DFT results

the aqueous cleavage of the Si-O bond of Si(OH)2F-OSi(OH)3 (a cluster model of SiO2) by water (helped by F⁻), 3 further explicit waters, etchant at 1 mol/L, associative path
functional: ωB97M-V/SMD//B3LYP-D4
remark: this method missed its lab check; in ωB97M-V/SMD it lies below a neighboring minimum, so is no barrier from that side
Gibbs energy of activation Δ‡G for TS1 measured from the isolated reactants (formation of the Si-O bond, 25 °C): 13.6 kJ/mol

oxidation of the Si-Si bond in the silicon cluster model Si(SiH₃)(OH)F-SiH₃ by H₂O₂ in aqueous solution, extra explicit H2O: 3, etchant: 1 mol/L, reaction type: multistep oxidation
functional: ωB97M-V/SMD//B3LYP-D4
remark: this method missed its lab check; in ωB97M-V/SMD it lies below a neighboring minimum, so is no barrier from that side
G_rel of the Si–O bond-forming, H-transfer transition state TS1 (25 °C, zero at separated reactants): 39.4 kJ/mol